| Crystal | Theory | ΔE vs. initial structure [eV] |
|---|---|---|
| SiC: 4H-SiC with 2 N added and 3 C removed, in charge state +2, structure 82772c | PBEsol | -0.41 |